Simulation summary

amorphous HfO2 with 6.7 OH per nm², reaction [C3H4F3S]* + HfCl4 → Cl* + [C3H4F3S]HfCl3 at a full inhibitor layer of CF3C2H4SH (bound by CF3C2H4SH + OH* → C3H4SF3* + H2O; 3.3 per nm²), 1.19 nm² cell, gas at 10 Pa
functional: transition-state theory on optB88-vdW//r2SCAN+rVV10
remark: not checked against measurements; from a constrained structure, not a true saddle; in the adsorbed product the ligand only bridges to the surface; one patch of a glass that a learned potential made; the constraint may raise the top; the products lie above the transition state; the separated products may be too high; with estimated vibrations
log10 of the net turnover frequency in s⁻¹ at 150 °C, neglecting competing reactions: 1.5
log10 of the net turnover frequency in s⁻¹ at 250 °C, neglecting competing reactions: 2.5
log10 of the net turnover frequency in s⁻¹ at 350 °C, neglecting competing reactions: 2.2